Calculated properties

[r2SCAN+rVV10] CaZrTiN3 (P3m1): shear modulus = 152 GPa, Young's modulus = 367 GPa
[DFT-r2SCAN] LiYMgF6 (P312): shear modulus = 42 GPa, Young's modulus = 107 GPa
[DFT-r2SCAN] Ti5Ge2Si (I4/mcm): shear modulus = 83 GPa, Young's modulus = 210 GPa
[DFT-r2SCAN] AgCdP (F-43m): shear modulus = 21 GPa, Young's modulus = 59 GPa
[DFT-r2SCAN] zircon-type LuVO4 (I41/amd): shear modulus = 58 GPa, Young's modulus = 155 GPa
[DFT-r2SCAN] BaIr2Be2 (Fddd): shear modulus = 35 GPa, Young's modulus = 95 GPa
[DFT-r2SCAN] YThB5 (Pnma): shear modulus = 113 GPa, Young's modulus = 266 GPa
[DFT-r2SCAN] GaAlI4 (Pnna): shear modulus = 3 GPa, Young's modulus = 7 GPa
[DFT-r2SCAN] BaLa4Si3O13 (P63): shear modulus = 54 GPa, Young's modulus = 140 GPa
[DFT-r2SCAN] Mn4FeGe3N8 (P-4): shear modulus = 66 GPa, Young's modulus = 175 GPa
[DFT-r2SCAN] Zr7TaN8 (P-6m2): shear modulus = 168 GPa, Young's modulus = 417 GPa
[r2SCAN+U] Cu3Ta7O19 (P21/m): shear modulus = 49 GPa, Young's modulus = 135 GPa
[r2SCAN+rVV10] (C2H6)(CH4)(HCl)2(PBrF2) (P1): shear modulus = 2 GPa, Young's modulus = 6 GPa
[DFT-r2SCAN] Ta16B15 (Cmm2): shear modulus = 215 GPa, Young's modulus = 517 GPa
[DFT-r2SCAN] La9Sc7O24 (P-1): shear modulus = 73 GPa, Young's modulus = 189 GPa
[DFT-PBEsol] Be7B (Fm-3m): shear modulus = 55 GPa, Young's modulus = 145 GPa
[DFT-r2SCAN] Gd3Au5O12 (P-1): shear modulus = 53 GPa, Young's modulus = 139 GPa
[DFT-r2SCAN] VBe2C2 (P-3m1): shear modulus = 230 GPa, Young's modulus = 522 GPa
[r2SCAN+rVV10] YTe3 (I41/amd): shear modulus = 25 GPa, Young's modulus = 63 GPa
[DFT-r2SCAN] Mg2FeH6 (Fm-3m): shear modulus = 68 GPa, Young's modulus = 162 GPa
[r2SCAN+rVV10] LiBSe2 (I-42d): shear modulus = 31 GPa, Young's modulus = 80 GPa
[DFT-r2SCAN] SrMg(TeO3)2 (Pnma): shear modulus = 19 GPa, Young's modulus = 47 GPa
[r2SCAN+U] Cs5NiO2(O2)2 (P-1): shear modulus = 9 GPa, Young's modulus = 24 GPa
[r2SCAN+U] Ag2Ni3Mn3FePd(PO4)6 (C2): shear modulus = 48 GPa